Calculated properties

[DFT (r2SCAN)] V4NiAuC2 (#187): abs(m_spin) on Ni (SOC) = 0.21 μB, net spin magnetisation including spin-orbit coupling = 0.19 μB per formula unit
[r²SCAN+U] LiUSiO5 (C2/c): abs(m_spin) on U (SOC) = 0.84 μB
[DFT (r2SCAN)] TiWCr2 (#225): abs(m_spin) on Ti (SOC) = 0.20 μB, abs(m_spin) on W (SOC) = 0.47 μB, abs(m_spin) on Cr (SOC) = 1.25 μB, net spin magnetisation including spin-orbit coupling = 1.76 μB per formula unit
[r²SCAN+rVV10] Rb2PaCl4F2 (#12): abs(m_spin) on Pa (SOC) = 0.71 μB, net spin magnetisation including spin-orbit coupling = 0.94 μB per formula unit
[r²SCAN+U] CsWF6 (C2/c): abs(m_spin) on W (SOC) = 0.43 μB, net spin magnetisation including spin-orbit coupling = 0.96 μB per formula unit
[DFT (r2SCAN)] Mn4CoIrSi2 (#115): abs(m_spin) on Co (SOC) = 1.39 μB, net spin magnetisation including spin-orbit coupling = 5.03 μB per formula unit
[r²SCAN+U+rVV10] PbCoBr4 (#63): abs(m_spin) on Co (SOC) = 2.60 μB
[DFT (r2SCAN)] RbLiNpO3 (#63): abs(m_spin) on Np (SOC) = 2.49 μB, net spin magnetisation including spin-orbit coupling = 2.87 μB per formula unit
[r²SCAN+U] Sc2HfVO6 (#146): abs(m_spin) on V (SOC) = 2.21 μB
[r²SCAN+rVV10] Na5NpSe6 (#12): abs(m_spin) on Np (SOC) = 1.88 μB, abs(m_spin) on Se (SOC) = 0.23 μB
[r²SCAN+U] AcUHfO6 (P-31c): abs(m_spin) on U (SOC) = 0.83 μB, net spin magnetisation including spin-orbit coupling = 0.94 μB per formula unit
[DFT (r2SCAN)] Ce5PuN6 (#12): abs(m_spin) on Ce (SOC) = 0.53 μB, abs(m_spin) on Pu (SOC) = 3.95 μB
[DFT (r2SCAN)] Ta4NbV (C2/m): abs(m_spin) on V (SOC) = 1.45 μB
[DFT (r2SCAN)] Fe3NiIr2 (#65): abs(m_spin) on Fe (SOC) = 3.14 μB
[DFT (r2SCAN)] Ac2MgRuO6 (#225): abs(m_spin) on Ru (SOC) = 1.11 μB, net spin magnetisation including spin-orbit coupling = 1.99 μB per formula unit
[DFT (r2SCAN)] TiCo4Au (#216): abs(m_spin) on Ti (SOC) = 0.89 μB, abs(m_spin) on Co (SOC) = 1.83 μB, net spin magnetisation including spin-orbit coupling = 5.73 μB per formula unit
[r²SCAN+rVV10] RbCdSnBr6 (P-31c): abs(m_spin) on Sn (SOC) = 0.24 μB
[r²SCAN+rVV10] PuS2Cl2 (C2/m): abs(m_spin) on Pu (SOC) = 3.90 μB
[r²SCAN+rVV10] KMgPu2Cl8 (#10): abs(m_spin) on Pu (SOC) = 4.94 μB, net spin magnetisation including spin-orbit coupling = 10.72 μB per formula unit
[DFT (r2SCAN)] FeCoIr6 (#123): abs(m_spin) on Fe (SOC) = 3.21 μB, abs(m_spin) on Co (SOC) = 2.07 μB
[r²SCAN+rVV10] LiNp2Cl11 (#72): abs(m_spin) on Np (SOC) = 1.97 μB
[r²SCAN+U] SrCoIrO6 (#149): abs(m_spin) on Ir (SOC) = 0.60 μB
[DFT (r2SCAN)] Sc4HfIn5 (P4/mmm): abs(m_spin) on Sc (SOC) = 0.42 μB
[DFT (r2SCAN)] EuIrP (#198): abs(m_spin) on Eu (SOC) = 6.68 μB, net spin magnetisation including spin-orbit coupling = 6.83 μB per formula unit